Simulation summary

Task: estimate the harmonic transition-state theory on RPBE//rev-vdW-DF2 result for RuCl2(CO)3* dissociation to RuCl(CO)3* + Cl* on CH3/Ru(0001) with 3.9 CH3 species/nm² (1.02 nm² cell) (remark: it may split as it lands; may be too fast, as any rise to the separated fragments isn't counted).
Answer: log10 of the forward rate constant in s⁻¹ (200 °C) 10.4, log10 of the forward rate constant in s⁻¹ (300 °C) 10.7 and log10 of the forward rate constant in s⁻¹ (400 °C) 10.9

Q: What does harmonic transition-state theory on r2SCAN+rVV10//rev-vdW-DF2 give for the reaction cyclo[CH(O)CHCHCHCHCH]* → CHCHCHCHCHCHO* on Rh(100) (remark: the same calculation in rev-vdW-DF2 missed its lab check on barriers)?
A: The log10 of the forward rate constant in s⁻¹ (200 °C) is 3.7, the log10 of the forward rate constant in s⁻¹ (300 °C) is 5.3, the log10 of the forward rate constant in s⁻¹ (400 °C) is 6.5 and the log10 of the backward rate constant in s⁻¹ (300 °C) is 1.6.